DFT results

[HSE06 on r2SCAN geometries] InGaZnO4 in a low-density amorphous state at 5.24 g/cm³, Ga atom (bonded to 4 O; 3.95 Å from the defect) at interstitial H (charge +1; as a hydroxyl; nearest metals Zn at 2.4 Å, In at 2.6 Å, In at 2.9 Å, In at 3.1 Å and Ga at 3.2 Å) (remark: such values missed their lab check; a learned potential made the glass): quadrupole coupling C_Q of ⁷¹Ga = 19.6 MHz
[r2SCAN] amorphous In-Ga-Zn oxide (In:Ga:Zn = 1:3:6), Ga atom (bonded to 4 O; 3.86 Å from the defect) at an O vacancy holding two H (charge +2; as one H on metal and a hydroxyl; the missing O was bonded to 1 In, 1 Ga and 1 Zn; nearest metals Ga at 2.1 Å, Zn at 2.5 Å, In at 2.7 Å, Zn at 3.3 Å and Ga at 3.5 Å) (remark: such values missed their lab check; a learned potential made the glass): quadrupole coupling C_Q of ⁷¹Ga = -18.4 MHz, field-gradient asymmetry η = 0.46
[HSE06 on r2SCAN geometries] amorphous In-Ga-Zn-O (In:Ga:Zn = 2:2:1), Ga atom (bonded to 4 O; 2.62 Å from the defect) at interstitial H (charge -1; as H on metal; nearest metals In at 1.7 Å, Ga at 2.5 Å, Ga at 2.6 Å, Ga at 3.3 Å and Ga at 3.3 Å) (remark: such values missed their lab check; a learned potential made the glass; the structure isn't a minimum in HSE06; usually not the lowest form at this charge): quadrupole coupling C_Q of ⁷¹Ga = 36.0 MHz
[HSE06 on r2SCAN geometries] amorphous In-Ga-Zn-O (In:Ga:Zn = 4:2:3), Ga atom (neighbours O at 1.82, 1.84 and 1.96 Å; H at 1.59 Å; nearest metal In at 3.20 Å; 1.59 Å from the defect) at an O vacancy holding two H (charge +2; as one H on metal and a hydroxyl; the missing O was bonded to 2 In and 2 Ga; nearest metals Ga at 1.8 Å, Ga at 2.2 Å, In at 2.4 Å, In at 2.5 Å and Zn at 3.5 Å) (remark: such values missed their lab check; a learned potential made the glass): quadrupole coupling C_Q of ⁷¹Ga = 27.0 MHz, field-gradient asymmetry η = 0.46
[r2SCAN] amorphous In-Ga-Zn-O (In:Ga:Zn = 1:4:1), Ga atom (bonded to 4 O at 1.81 to 1.86 Å), sample 1, generated by quenching, no defect introduced (remark: such values missed their lab check; a learned potential made the glass): quadrupole coupling C_Q of ⁷¹Ga = 18.4 MHz, field-gradient asymmetry η = 0.27
[HSE06 on r2SCAN geometries] amorphous In-Ga-Zn-O (In:Ga:Zn = 1:3:2), Ga atom (bonded to 4 O; 3.85 Å from the defect) at an O vacancy (charge 0; the missing O was bonded to 1 In and 2 Ga; nearest metals Ga at 1.5 Å, Ga at 1.6 Å, In at 2.7 Å, Zn at 3.3 Å and In at 3.5 Å) (remark: such values missed their lab check; a learned potential made the glass): quadrupole coupling C_Q of ⁷¹Ga = -17.0 MHz
[LAK on r2SCAN geometries] glassy Ga2O3, Ga atom (bonded to 4 O; to 5 O without the defect; 2.11 Å from the defect) at an O vacancy (charge +2; the missing O was bonded to 3 Ga; nearest metals Ga at 1.9 Å, Ga at 2.1 Å, Ga at 2.3 Å, Ga at 3.0 Å and Ga at 3.1 Å) (remark: such values missed their lab check; a learned potential made the glass; includes a lasting rearrangement of the glass): quadrupole coupling C_Q of ⁷¹Ga = 16.8 MHz
[LAK on r2SCAN geometries] amorphous In-Ga oxide (In:Ga = 1:5), Ga atom (bonded to 4 O; 3.93 Å from the defect) at interstitial H (charge -1; as a hydroxyl; nearest metals Ga at 2.6 Å, Ga at 2.6 Å, Ga at 2.7 Å, Ga at 2.8 Å and Ga at 2.8 Å) (remark: such values missed their lab check; a learned potential made the glass; metals trap two of the electrons, and in HSE06 such forms are almost never as stable as charge +1; includes a lasting rearrangement of the glass): quadrupole coupling C_Q of ⁷¹Ga = -15.4 MHz
[r2SCAN] amorphous Ga-Zn oxide (Ga:Zn = 5:1), Ga atom (bonded to 5 O; 3.17 Å from the defect) at an O vacancy holding one H (charge -1; as H on metal; the missing O was bonded to 3 Ga; nearest metals Ga at 1.5 Å, Ga at 1.7 Å, Ga at 2.1 Å, Ga at 3.2 Å and Ga at 3.4 Å) (remark: such values missed their lab check; a learned potential made the glass; metals trap two of the electrons, and in HSE06 such forms are almost never as stable as charge +1): quadrupole coupling C_Q of ⁷¹Ga = 19.8 MHz, field-gradient asymmetry η = 0.79
[HSE06 on r2SCAN geometries] amorphous In-Ga-Zn oxide (In:Ga:Zn = 1:1:2), Ga atom (bonded to 4 O; 3.83 Å from the defect) at interstitial H (charge -1; as a hydroxyl; nearest metals Ga at 2.4 Å, In at 2.7 Å, In at 2.8 Å, Zn at 3.0 Å and In at 3.0 Å) (remark: such values missed their lab check; a learned potential made the glass; it may ionize in a larger cell; metals trap two of the electrons, and in HSE06 such forms are almost never as stable as charge +1; includes a lasting rearrangement of the glass): quadrupole coupling C_Q of ⁷¹Ga = -11.3 MHz